Task: estimate the PBE0-D3(BJ) result for the gas-phase reaction SeH(NHtBu) → SeH + NHtBu.
Answer: R(Se-N_LG) in the reactant, LG = leaving group 1.836 Å, total Wiberg-Mayer bond index to the leaving ligand 0.98, relaxed force constant of the cleaved bond, before cleavage 283 N/m, Bader charge of the leaving ligand in the reactant -0.31 e and electronic bond dissociation energy without fragment relaxation 249 kJ/mol

Q: What does PBE0-D3(BJ) give for the gas-phase reaction SeMe(NH2) → SeMe + NH2?
A: The R(Se-N_LG) in the reactant, LG = leaving group is 1.855 Å, the total Wiberg-Mayer bond index to the leaving ligand is 0.98, the relaxed force constant of the cleaved bond, before cleavage is 278 N/m, the Bader charge of the leaving ligand in the reactant is -0.34 e and the electronic bond dissociation energy without fragment relaxation is 268 kJ/mol.